Computed values

According to r2SCAN+rVV10, one Ru atom on free-standing monolayer 1T-PtS2 with one S vacancy in the upper face (remark: this method missed its lab check) has a depth of the deepest binding site below the free-atom energy (positive if bound) of 4.96 eV, an energy at the top of the pass-through barrier, relative to the atom far from the sheet of -2.64 eV, a most favourable site energy per Ru atom relative to bulk Ru of 1.71 eV, a formation energy of the pass-through transition state, referenced to bulk Ru of 4.03 eV, a ΔE at the most stable site, relative to an adatom on the defect-free sheet of -1.76 eV and an energy change from an adatom on the pristine sheet to the transition state for crossing the sheet of 0.56 eV.
At the r2SCAN+rVV10 level, the non-polar Pbcn phase of HfO2 (-3% biaxial strain relative to the polar phase's (001) plane, lowest-energy orientation for this phase) shows a unit-cell volume per cation site of 35.77 Å3 and a mean of the two in-plane normal stresses (positive in tension) of -6.3 GPa.
At the r2SCAN meta-GGA level, a Zn atom (bonded to 4 O; 2.89 Å from the defect) at an O vacancy (charge +2; the missing O was bonded to 4 Zn; nearest metals Zn at 2.1 Å, Zn at 2.3 Å, Zn at 2.3 Å, Zn at 2.4 Å and Zn at 2.9 Å) in amorphous oxide of Ga and Zn in the atomic ratio 1:5 (remark: such values missed their lab check; a learned potential made the glass) shows a ⁶⁷Zn NMR quadrupolar coupling parameter C_Q of -20.3 MHz and a η_Q of 0.27.
At the r2SCAN on r2SCAN+rVV10 geometries level, an In atom (in CH3In; bonded to C, and to 3 Rh of the surface) of reacted InMe3 (split into CH3In (on Rh) and 2 × CH3 (on Rh)) on adsorbate-free Rh(111) (θ = 1.01 nm⁻²) (remark: other products may be lower) shows a Q_Bader of In (ground state) of 0.81 e, a q_Bader(In) with the core hole (hole charge included) of 0.81 e and a Bader electrons gained by the adsorbate upon core-hole creation (overestimates the charge transfer) of 0.99.
According to RPBE//rev-vdW-DF2, the surface reaction CH2CHCH2_ads → CH2CHCH_ads + H_ads on single-crystal Ir(111) has an energy barrier for the surface reaction from the adsorbed initial state of 0.57 eV.
At the LAK + Boltzmann transport with a constant relaxation time level, tetragonal AlGeLa (No. 109) (r2SCAN-optimized geometry) (remark: the same calculation in r2SCAN missed its lab check on Hall coefficients for a constant mean free path) shows an ordinary Hall effect (OHE) coefficient in a weak a-axis magnetic field at 295 K (negative for electrons) of -29.4 ×10⁻¹⁰ m³/C, a low-field ordinary Hall coeff. (295 K, B ∥ c, n-type negative) of 130 ×10⁻¹⁰ m³/C and an orientation-averaged normal Hall coefficient at 295 K (low field, negative for n-type conduction) of 23.8 ×10⁻¹⁰ m³/C.
According to r2SCAN meta-GGA, the P–C complex (P_Si–C_Si) in 4H-CSi (4H polytype, charge +1, C1 symmetry, local vibrational mode: the 7th highest of 7, in a phonon gap) (remark: its lab check passed, but had no case like this) has a harmonic vibrational wavenumber of 645 cm⁻¹ and a harmonic vibrational wavenumber after ¹²C → ¹³C isotopic substitution of the defect's C of 644 cm⁻¹.
According to RPBE//rev-vdW-DF2, the reaction CH3C(CH3)O* → CH3CCH3* + O* on Al-terminated γ-TiAl(110) has an energy barrier for the surface reaction from the adsorbed initial state of 0.15 eV and a transition-state level on the energy profile, with the gas-phase reactant as zero of -0.16 eV.
At the rev-vdW-DF2 level, monolayer WS2 on monolayer MoS2 in the antiparallel AbA CbC configuration (site letters run upward, anions uppercase, layers constrained to equal in-plane lattice constants, doped between two symmetric gate electrodes, Fermi statistics at 300 K, nuclei fixed) (remark: not checked against measurements) shows an electronic free energy relative to AbA BaB stacking with 3×10¹³ holes per cm² of 18.04 meV per unit cell, an electronic free energy relative to AbA BaB stacking with 1×10¹³ holes per cm² of 17.97 meV per unit cell, an electronic free energy relative to AbA BaB stacking with 0.3×10¹³ holes per cm² of 17.91 meV per unit cell, an electronic free energy relative to AbA BaB stacking with no carriers of 17.87 meV per unit cell, an electronic free energy relative to AbA BaB stacking with 0.3×10¹³ electrons per cm² of 17.89 meV per unit cell and an electronic free energy relative to AbA BaB stacking with 1×10¹³ electrons per cm² of 18.00 meV per unit cell.
According to r2SCAN on HSE06 geometries, Si on N's site in wurtzite AlN (P63mc) (charge +2, spin 3/2, about C3v symmetry, nucleus: Al with 3 N at 1.84 Å and 1 Si at 2.39 Å, 2.39 Å from the atom with the most spin, mean of 3 alike) (remark: the isotropic part lacks core polarization) has an a_iso(²⁷Al) of 17.1 MHz and a ²⁷Al anisotropic hyperfine constant b (A∥ = a + 2b) of 6.47 MHz.
According to r2SCAN ΔSCF on r2SCAN+rVV10 geometries, an I atom (bonded to C, and to 3 Mo of the surface) of intact adsorbed EtI on adsorbate-free Mo(110) (θ = 0.89 nm⁻²) (remark: not checked against measurements; at best metastable, as a reacted form is lower) has a core-level I 3d5/2 binding-energy shift (relative to I bonded to C in gaseous EtI, after adding the adsorbate-free surface's work function) of -1.07 eV, an initial-state part of the I 3d5/2 shift (relative to I bonded to C in gaseous EtI, after adding the adsorbate-free surface's work function) of 2.21 eV and a final-state (screening) part of the I 3d5/2 shift (relative to I bonded to C in gaseous EtI, after adding the adsorbate-free surface's work function) of -3.28 eV.
According to transition-state theory on PBEsol with r2SCAN+rVV10's prefactor, a single Si adatom on bare Si(100), with buckled dimers (p(2×2)) (remark: the same calculation in r2SCAN+rVV10 missed its lab check on barriers; probably depends on the cell's size) has a rate constant k_hop(25 °C) per path, easiest direction of 48000 s⁻¹, a rate constant k_hop(100 °C) per path, easiest direction of 2.1e+06 s⁻¹, a rate constant k_hop(250 °C) per path, easiest direction of 1.5e+08 s⁻¹ and a rate constant k_hop(400 °C) per path, easiest direction of 1.6e+09 s⁻¹.
At the ωB97M-V//ωB97X-D3(BJ) level, the gas-phase dissociative electron attachment e⁻ + SbH2I → SbH2 + I⁻ (remark: not checked against measurements) shows a thermochemical reaction threshold ΔE(0 K) of -0.93 eV.
According to HSE06 ΔSCF on r2SCAN+rVV10 geometries, an F atom (bonded to Ga of the surface; F-surface Ga 1.74 Å) of reacted XeF2 (split into Xe (on Zn) and 2 × F (on Ga)) on bare amorphous InGaZnO4 (coverage 0.86 per nm²) (remark: not checked against measurements; one small patch, and a learned potential made the glass; other products may be lower) has a chemical shift ΔE_b of the fluorine 1s binding energy relative to fluorine bonded to xenon in XeF2 vapour of -1.00 eV.
At the CCSD(T)//PBE0-D3(BJ) level, the gas-phase reaction WCl5I → WCl5 + I (remark: spin-orbit coupling is treated only roughly) shows a ΔH_diss(298 K) of the bond of 63.7 kJ/mol.
According to rev-vdW-DF2 with HSE06 band edges, Ge replacing Si (Ge_Si) in tetragonal O4SiZr (No. 141) (each chemical potential set to the energy per atom of the pure element) (remark: not checked against measurements) has a formation energy ΔE_f with the Fermi level at the center of the bandgap of 3.99 eV and a stable charge state q at midgap E_F of 0.00 e.
At the LAK + Boltzmann transport with a constant mean free path level, L12 GeNi3 (r2SCAN-optimized geometry) (remark: not checked against measurements) shows a transverse orbital magnetoresistance Δρ/ρ at Bλ = 100 T nm (averaged over three axes) of 0.70 %, a transverse orbital magnetoresistance Δρ/ρ at Bλ = 1000 T nm (averaged over three axes) of 30 %, an orbital contribution to the longitudinal magnetoresistance at Bλ = 100 T nm, averaged over x, y and z of 0.11 % and an orbital contribution to the longitudinal magnetoresistance at Bλ = 1000 T nm, averaged over x, y and z of 2.1 %.
According to r2SCAN+rVV10//rev-vdW-DF2, SiClN(CH3)2* → N(CH3)2* + SiCl* over Ni-terminated δ-Ni2Si (100) (b < a < c) (remark: not checked against measurements) has a reaction energy E_rxn, non-interacting separate adsorbates of 0.55 eV.
At the binary-encounter-Bethe (BEB) theory on Hartree-Fock orbitals with an ωB97M-V threshold level, gaseous IrCl3 (name: iridium trichloride) (remark: not checked against measurements; Hartree-Fock's electronic state may differ from DFT's) shows a peak value of the total electron ionisation cross-section Q_ion of 13.4 Å² and a peak position of the electron-impact ionization cross section of 76 eV.
According to r2SCAN meta-GGA, an O atom (bonded to 3 In and 1 Ga; 2.78 Å from the defect) at an O vacancy holding one H (charge -1; as H on metal; the missing O was bonded to 2 In and 1 Ga; nearest metals Ga at 1.7 Å, In at 2.1 Å, Zn at 2.7 Å, In at 3.4 Å and Zn at 3.5 Å) in amorphous In-Ga-Zn-O (In:Ga:Zn = 4:2:3) (remark: such values missed their lab check; a learned potential made the glass; it may ionize in a larger cell; metals trap two of the electrons, and in HSE06 such forms are almost never as stable as charge +1; includes a lasting rearrangement of the glass) has a nuclear quadrupole coupling constant C_Q of ¹⁷O of -2.17 MHz and a η_Q of 0.64.
At the r2SCAN meta-GGA level, a Si-on-Ti antisite defect (Si_Ti) in hexagonal Si3Ti5 (No. 193) (site of multiplicity 4 and symmetry 3.2) shows a defect relaxation volume (144-site supercell) of -4.1 Å3.
At the r2SCAN+rVV10//rev-vdW-DF2 level, the surface reaction RuO(OH)* + H* → RuO* + H2O* on the Ru/Si-terminated (110) surface of CsCl-type RuSi (remark: this method puts whole depositions too far uphill) shows a reaction energy E_rxn, non-interacting separate adsorbates of 0.64 eV.
According to r2SCAN+rVV10, a slab model of the orthorhombic Pca21 ZrO2 (001) surface (free-standing, 6 cation layers) (unpassivated film, in-plane lattice biaxially strained by +3%, c is the polar axis, surface names follow its pre-relaxation polarization) (remark: not checked against measurements; the film left that phase as it relaxed, and what it became depends on the search) has a surface excess stress per side of the slab, parallel to the 5.21 Å cell axis (negative if compressive) of -7.12 N/m, an excess in-plane normal force per unit width per face perpendicular to the 5.21 Å cell edge (positive in tension) of -3.08 N/m and a magnitude of the excess shear stress per face along the 5.21 Å cell edge of 0.01 N/m.
At the r2SCAN+rVV10 level, the reaction [C2H3O2]* + MoCl5 → Cl* + [C2H3O2]MoCl4* at a full inhibitor layer of acetic acid (bound by AcOH → C2H3O2* + ½ H2; 6.8 per nm²), less one molecule per cell, on clean cobalt (0001) surface (supercell area of 1.47 nm²) (remark: not checked against measurements) shows a final-state energy with products adsorbed, relative to reactants at infinite separation of -2.40 eV.